At the r2SCAN level, half-Heusler SnNiTi shows a heat of formation of -0.58 eV/atom.

At the HSEsol level, Mn2SiO4 (space group Pnma) shows a heat of formation of -2.47 eV/atom. Measurements on Mn2SiO4 (Pnma) find a formation enthalpy of -1678.5 kJ/mol (tephroite, 298 K).